{"compound": "WGe₂ (tungsten digermanide)", "space_group": "#139", "system": "(110) surface, 4.7 Å film", "method": "RPBE", "work function [eV]": 4.27}
{"compound": "RuNiSi₂", "space_group": "#4", "method": "PBE", "remark": "doubtful: it includes the strain energy of another functional's geometry", "formation energy [eV per atom]": -0.58}
{"compound": "In2Ga2P3As", "space_group": "Cmm2", "method": "PBE", "calculated widest gap near the Fermi level [eV]": 0.420, "calculated gap between filled and empty levels [eV]": 0.420}
{"compound": "L21 Co₂MnGa", "system": "(110) surface, 8.0 Å film", "method": "PBEsol", "work function [eV]": 4.76}
{"compound": "LaMn₂Si₂", "space_group": "#139", "system": "(101) surface, 3.8 Å film", "method": "PBE", "density of states within about 0.2 eV of the Fermi level [states/eV per atom]": 0.823, "spin polarisation near the Fermi level [%]": -0.31, "largest spin moment on one atom [μB]": 2.861}
{"compound": "WTiO4", "space_group": "Pmn21", "method": "PBEsol", "bulk modulus [GPa]": 245}
{"compound": "Ga3AlAs2PSb", "space_group": "Pm", "method": "B3LYP", "calculated band gap [eV]": 0.81}
{"compound": "InGaAlAs₃", "space_group": "#44", "system": "neutral Al-on-Ga antisite defect (Al_{Ga}), 30-atom cell, from the pure elements", "method": "LDA", "remark": "doubtful: it includes the strain energy of another functional's geometry", "formation energy [eV]": -0.36}
{"compound": "InAlPAs", "space_group": "#160", "method": "r2SCAN", "lattice constant a [Å]": 4.095, "lattice constant c [Å]": 20.02}
{"compound": "CuPt-ordered In₂PAs", "system": "neutral Li interstitial (Liᵢ), 28-atom cell, from the pure elements", "method": "r2SCAN+rVV10", "remark": "doubtful: it includes the strain energy of another functional's geometry", "formation energy [eV]": -0.32}
{"compound": "Ge2SeTe", "space_group": "P21/m", "system": "sheet, 1 layer", "method": "LDA", "cleavage energy [J/m²]": 0.46}
{"compound": "Sc₅InN₆", "space_group": "#12", "method": "SevenNet-0 (machine-learned potential)", "volume [Å³ per atom]": 11.7}
{"compound": "SnPtS2Se2", "space_group": "Pm", "system": "sheet, 3 layers", "method": "PBE+D3(BJ)", "remark": "doubtful", "ionization potential [eV]": 5.94}
{"compound": "Rb₂K₃Cl₅", "space_group": "#12", "method": "PBEsol", "calculated smallest direct gap [eV]": 5.130}
{"compound": "GeI₂ (germanium diiodide)", "system": "neutral missing Ge atom (v_{Ge}) in a sheet, 36-atom cell", "method": "PBE", "height between the outermost atoms [Å]": 3.501, "mean outward shift of the defect site's first shell of neighbours [Å]": 0.061, "largest shift of a host atom [Å]": 0.112}
{"compound": "Cu₂ZnSnS₄ (CZTS)", "space_group": "#121", "system": "neutral native S interstitial (Sᵢ), 32-atom cell, from the pure elements", "method": "PBEsol", "formation energy [eV]": 1.98}
{"compound": "HfSiTe", "space_group": "P4/nmm", "system": "neutral Te vacancy, 24-atom cell", "method": "r2SCAN+D3(BJ)", "mean outward shift of the defect site's first shell of neighbours [Å]": 0.036, "largest shift of a host atom [Å]": 0.038}
{"compound": "MgSc₂Ga₂", "space_group": "#127", "system": "Pb dopant on a Mg site (Pb_{Mg}), 1 in 6", "method": "r2SCAN", "remark": "doubtful: it includes the strain energy of another functional's geometry", "substitution energy [eV]": 0.00}
{"compound": "PbSiAs₂", "space_group": "#160", "system": "2D sheet, 1 layer", "method": "PBE", "remark": "doubtful: it includes the strain energy of another functional's geometry", "formation energy [eV per atom]": 0.10}
{"compound": "LiZn", "system": "(111) film, about 14 Å thick, with Mg for the outermost Li", "method": "PBEsol", "remark": "doubtful", "density of states within about 0.2 eV of the Fermi level [states/eV per atom]": 0.354}
{"compound": "ottemannite tin sesquisulfide", "system": "Bi dopant on a Sn site (Bi_{Sn}) (site 1 of 2), 12.5% Bi", "method": "LDA", "calculated gap between filled and empty levels [eV]": 0.000}
{"compound": "HfNbCN", "space_group": "#160", "system": "neutral missing N atom (v_{N}), 28-atom cell, from the pure elements", "method": "PET-OMat-S (machine-learned potential)", "formation energy [eV]": 2.09}
{"compound": "MgCdZn₄O₆", "space_group": "#156", "system": "neutral missing O atom (v_{O}) (site 3 of 6), 36-atom cell, from the pure elements", "method": "LDA", "remark": "doubtful: it includes the strain energy of another functional's geometry", "formation energy [eV]": 4.43}
{"compound": "ε-tantalum nitride", "space_group": "#189", "system": "(101̄0) surface, 16.5 Å film", "method": "PBEsol", "surface energy [J/m²]": 2.99}